Relaxed structures from a DFT study of these cases:
- an O vacancy with added 2 H near the interface of amorphous Al2O3 on monolayer WSe2
- an O vacancy near the interface of amorphous Al2O3 on monolayer WSe2

They can include metastable forms and reference structures, such as a clean host or a free molecule. Learned potentials proposed many of the starting structures, and made any amorphous part.

A periodic cell (Al64H8O100Se32W16), relaxed in r2SCAN+rVV10:
220
Lattice="13.1978 0 0 0 11.4296 0 0 0 19.3007" pbc="T T T"
Se 4.009 1.015 1.542
Se 7.323 1.023 1.545
Se 4.014 6.703 1.521
Se 7.325 6.711 1.537
Se 2.355 9.586 1.531
Se 5.663 9.587 1.513
Se 8.972 9.59 1.543
Se 0.726 1 1.592
Se 10.62 1.02 1.587
Se 2.352 3.858 1.556
Se 5.664 3.859 1.552
Se 8.96 3.881 1.59
Se 12.247 3.898 1.622
Se 0.697 6.724 1.568
Se 10.61 6.747 1.594
Se 12.255 9.598 1.56
W 2.379 0.053 3.221
W 5.664 0.06 3.198
W 8.955 0.059 3.223
W 12.269 0.058 3.247
W 4.009 2.915 3.222
W 7.31 2.916 3.232
W 2.374 5.765 3.209
W 5.664 5.772 3.207
W 8.958 5.783 3.245
W 0.712 8.641 3.214
W 4.018 8.616 3.174
W 7.304 8.627 3.186
W 10.611 8.646 3.239
W 0.721 2.917 3.251
W 10.601 2.921 3.26
W 12.251 5.791 3.263
Se 5.648 9.576 4.845
Se 0.735 1.005 4.9
Se 4.027 1.006 4.885
Se 7.299 1.004 4.888
Se 10.6 1 4.909
Se 2.373 3.873 4.905
Se 5.656 3.874 4.89
Se 8.943 3.872 4.917
Se 12.263 3.873 4.928
Se 0.734 6.733 4.873
Se 4.019 6.725 4.861
Se 7.294 6.744 4.882
Se 10.599 6.75 4.921
Se 2.392 9.561 4.855
Se 8.927 9.575 4.866
Se 12.271 9.586 4.904
H 1.385 7.409 7.005
H 1.881 10.831 7.112
H 9.584 6.191 7.419
O 12.397 0.515 7.69
H 7.487 8.406 7.756
O 7.008 9.252 7.805
O 9.748 10.227 7.772
O 1.433 2.192 7.918
O 9.484 5.381 7.925
O 1.56 10.393 7.906
O 1.337 7.499 7.972
Al 10.671 0.361 8.071
O 6.885 6.064 8.117
O 4.258 7.418 8.117
O 9.129 1.081 8.229
O 6.623 0.35 8.29
O 11.665 3.148 8.345
O 7.106 3.324 8.305
O 12.062 5.923 8.337
O 4.311 1.837 8.397
O 12.17 8.913 8.36
Al 8.06 10.816 8.366
Al 13.005 2.109 8.456
O 4.429 4.64 8.5
Al 5.367 8.837 8.517
Al 13.064 10.496 8.607
Al 5.409 3.198 8.679
Al 12.88 7.322 8.723
O 4.257 10.178 8.707
Al 10.935 4.668 8.825
Al 7.964 4.908 8.795
Al 5.39 6.217 8.901
Al 5.076 0.317 9.008
Al 2.749 7.201 8.999
Al 2.634 1.905 9.074
Al 8.3 2.289 9.113
Al 10.602 9.396 9.063
O 9.343 3.664 9.537
Al 2.493 10.14 9.498
O 11.381 10.979 9.662
O 2.303 5.71 9.818
O 5.972 7.909 9.851
O 9.776 8.155 9.884
O 2.725 0.391 10.031
O 0.74 10.016 10.081
O 8.37 10.429 10.11
O 13.174 1.666 10.231
Al 3.627 4.494 10.15
O 2.843 8.45 10.267
O 2.502 3.086 10.429
O 5.31 3.31 10.512
O 0.109 7.335 10.476
O 7.746 1.692 10.642
O 7.605 4.97 10.644
O 4.88 5.825 10.64
O 5.125 0.574 10.738
O 10.659 5.458 10.662
Al 11.954 0.67 11.15
Al 1 5.877 11.052
Al 8.532 8.916 11.13
Al 9.236 4.394 11.242
O 0.084 4.379 11.284
Al 10.7 7.207 11.289
Al 13.168 9.168 11.422
Al 8.557 0.23 11.453
Al 6.152 1.768 11.544
Al 0.953 2.682 11.515
Al 5.74 7.659 11.539
Al 6.028 4.7 11.568
Al 3.542 0.516 11.675
O 10.239 0.876 11.66
O 11.448 8.814 11.715
O 9.086 7.413 11.989
Al 2.79 8.045 12.047
O 6.896 8.904 12.039
O 10.44 3.424 12.157
Al 11.728 4.673 12.17
O 12.627 10.788 12.273
O 2.113 6.289 12.389
O 3.569 10.315 12.386
O 1.84 1.036 12.517
O 9.074 10.048 12.496
O 7.068 0.396 12.567
O 6.606 3.254 12.643
O 6.455 6.308 12.629
O 1.255 8.772 12.599
O 12.538 1.802 12.652
O 11.684 6.432 12.665
O 4.396 7.713 12.696
O 4.313 1.854 12.798
O 4.511 4.725 13.029
O 1.821 3.478 13.052
O 8.754 5.062 13.123
Al 10.825 9.972 13.083
Al 10.595 1.88 13.227
Al 8.111 6.7 13.171
Al 0.311 0.484 13.486
Al 7.345 9.619 13.628
Al 2.679 5.077 13.697
O 8.737 2.169 13.786
O 12.221 4.248 13.823
Al 5.058 6.394 13.84
Al 2.757 1.921 13.888
Al 5.201 3.163 13.908
Al 7.952 3.732 13.898
O 10.801 0.049 14.068
Al 3.933 10.293 14.071
Al 7.519 0.965 14.152
Al 11.819 7.046 14.296
Al 1.173 8.975 14.325
Al 0.502 3.55 14.361
O 7.887 7.988 14.363
O 10.981 8.664 14.387
O 5.575 9.908 14.618
O 0.496 10.551 14.732
O 3.332 0.403 14.846
O 0.962 1.863 14.846
O 3.586 6.158 14.831
O 7.928 10.834 14.808
O 6.153 1.788 14.931
O 6.553 4.302 14.853
O 2.87 9.053 14.872
O 10.99 2.295 14.988
O 3.668 3.174 14.95
O 1.407 4.942 14.996
O 0.215 7.634 14.975
Al 11.219 4.037 15.318
O 11.112 5.921 15.478
O 5.859 6.91 15.489
Al 10.648 0.633 15.749
O 9.415 4.158 15.915
Al 7.579 7.613 16.112
Al 10.575 8.931 16.132
O 12.824 3.613 16.226
O 8.96 1.183 16.416
Al 4.392 6.407 16.361
Al 5.768 10.125 16.393
O 9.426 7.686 16.539
Al 3.228 0.49 16.616
O 12.258 0.525 16.558
Al 6.628 4.69 16.562
O 9.936 10.46 16.56
Al 0.206 10.578 16.565
Al 8.242 10.888 16.56
Al 6.092 1.745 16.706
Al 0.304 1.861 16.653
Al 3.634 3.457 16.71
Al 0.903 4.829 16.684
Al 9.672 5.911 16.676
Al 3.032 8.944 16.681
Al 0.192 7.807 16.796
O 7.184 9.194 16.834
O 7.789 5.954 16.9
O 12.159 9.07 16.906
Al 8.973 2.807 17.014
O 4.853 4.77 17
O 1.349 9.172 17.037
O 4.078 10.363 16.978
O 6.598 0.13 17.086
O 1.526 0.503 17.077
O 4.338 1.848 17.151
O 7.16 3.091 17.256
O 2.033 3.63 17.318
O 3.723 7.57 17.377
O 0.383 6.259 17.479
O 10.249 2.85 18.211
O 10.515 5.453 18.155
H 11.426 5.77 18.208
H 11.802 2.371 18.334
O 12.806 2.196 18.388
H 10.437 3.811 18.382
H 13.185 2.93 18.892
